Computed values

DFT-r2SCAN run on KAtO3 in R3m, #160 finished: V_zz(O) = 12.9 ×10²¹ V/m², quadrupole asymmetry parameter for oxygen = 0.02, O quadrupolar coupling magnitude = 7.99 MHz, max. NQR freq. (O) = 2.40 MHz
r2SCAN+rVV10 run on Tl2ThI2Br4 in C2/m, #12 finished: closest Th–Br contact distance = 2.83 Å, closest Th–I contact distance = 3.07 Å, closest Tl–Br contact distance = 3.37 Å
r2SCAN+rVV10 run on Li2Tl2NpTe4 in C2/m, 237Np Mössbauer spectrum finished: Np isomer shift relative to NpAl2 = 5 mm/s
r2SCAN+U run on FrGdW2O8 in C2/c, #15 finished: AFM–PM transition temperature T_N = 0.48 K, molecular-field ordering temperature = 0.83 K, Weiss constant θ = -0.72 K, magnon bandwidth W = 0.067 meV, spin-wave velocity along the fastest direction = 0.033 km/s, minimum magnon velocity v_min = 0.02 km/s
DFT-r2SCAN run on LaYIn4 in F-43m, #216 finished: d_NN(In–In) = 3.03 Å, closest La–In contact distance = 3.55 Å, closest Y–In contact distance = 3.55 Å
DFT-r2SCAN run on Ag2AuZn5 in I4/mmm finished: average QTAIM charge of Ag = -0.24 e, average QTAIM charge of Au = -0.94 e, average QTAIM charge of Zn = 0.28 e
r2SCAN+U+rVV10 run on Na2HgMnBr6 in R3, #146 finished: magnitude of m_s(Mn) with SOC = 4.53 μ_B
r2SCAN+rVV10 run on PdSe2Cl6 in C2/c, #15 finished: CBM effective mass = 1.20 m0
DFT-r2SCAN run on BaRhGa in P213, #198 finished: barium 5p occupation number per atom = 5.9, occupied Ba 5p band center relative to the Fermi level = -13.71 eV, rhodium 4d occupation number per atom = 8.7, occupied Rh 4d band center relative to the Fermi level = -2.09 eV, gallium 4s occupation number per atom = 1.4, occupied Ga 4s band center relative to the Fermi level = -6.40 eV
r2SCAN+rVV10 run on La4RhPS2 in P2/m, #10 finished: ratio of absorption cross-section to particle volume for a small sphere suspended in water at wavelengths of 400 to 700 nm = 12 μm²/μm³, ratio of absorption cross-section to particle volume for a small sphere suspended in water at wavelengths of 700 to 1350 nm = 9.4 μm²/μm³
r2SCAN+rVV10 run on ZnInCl3 in P1, #1 finished: electron effective mass m_n* (density of states) = 0.97 m0, effective density of states in the conduction band at 300 K = 2.4e+19 per cm³, E_CB2 − E_CB1 = 0.14 eV, hole mass = 3.0 m0, hole DOS mass m_dh = 5.2 m0, effective DOS N_v (T = 300 K) = 3e+20 per cm³
DFT-r2SCAN run on VNi6Pt in P-6m2, #187 finished: (ρλ)_max (worst transport axis) = 11.4 ×10⁻¹⁶ Ω m², spin polarization of the current = 13 %
r2SCAN+rVV10 run on Tl3CeBi2Se6 in C2/m, #12 finished: CBM effective mass = 0.25 m0
r2SCAN+rVV10 run on Cs2Li4BiSb in Pmm2 finished: Sb quadrupolar coupling magnitude = 80.4 MHz, max. NQR freq. (Sb) = 23.7 MHz
DFT-r2SCAN run on Li2Sr2Ge3 in Cmcm, #63 finished: Re ε_r at 633 nm wavelength = 7.1, imaginary part of the dielectric constant at a wavelength of 633 nm = 7.0
DFT-r2SCAN run on La2NiAu3 in Pmm2 finished: unscreened Drude plasma frequency ħω_p = 4.22 eV, unscreened plasma energy (minimum over polarisation directions) = 3.87 eV, lowest plasmon energy = 11.25 eV, plasmonic quality factor −ε_1/ε_2 at 633 nm = 0.27, solar absorptance of an opaque sample = 42 %, T_vis of a 10 nm film = 33 %
DFT-r2SCAN run on Eu2PtH4 in I4/mmm finished: formation enthalpy = -0.8 eV atom⁻¹
DFT-HSE06 run on C14H20O5 in P21, #4 finished: calculated direct band gap = 5.43 eV, calculated band gap including spin-orbit coupling = 5.43 eV
r2SCAN+rVV10 run on La6CBi2N in Fm-3m, #225 finished: CIELAB lightness L* = 59, colour parameter a* = 14, CIELAB b* = -7, CIE 1976 a,b chroma = 16
DFT-r2SCAN run on Hf2NbC3 in Pnma, #62 finished: reflectivity at 450 nm = 39 %, reflectivity at 550 nm = 36 %, reflectivity at 633 nm = 31 %, reflectivity at 650 nm = 31 %
r2SCAN+rVV10 run on C20H40CuN6O6 in P-1, #2 finished: magnetic moment on the copper atom = 0.60 μ_B
DFT-r2SCAN run on Ti6Pd5Au in Immm, #71 (remark: metallic, and in good metals electrons carry most of the heat) finished: Pugh's ductility index (B/G) = 2.53, longitudinal elastic wave velocity (v_l) = 5.26 km/s, v_t = 2.68 km/s, mean acoustic wave velocity = 3.00 km/s, Debye temp. = 357 K, minimal lattice thermal conductivity (k_min) = 0.94 W/(m·K)
DFT-r2SCAN run on BaAg2Al2 in I4/mmm finished: CIELAB lightness L* = 86, colour parameter a* = -1, CIELAB b* = 11, CIE 1976 a,b chroma = 11
DFT-r2SCAN run on Rb2Al2P2O in C2/m, #12 finished: V_zz(Rb) = 2.33 ×10²¹ V/m², quadrupole asymmetry parameter for rubidium = 0.76, Rb quadrupolar coupling magnitude = 7.52 MHz, max. NQR freq. (Rb) = 4.11 MHz, V_zz(Al) = -1.37 ×10²¹ V/m², quadrupole asymmetry parameter for aluminum = 0.51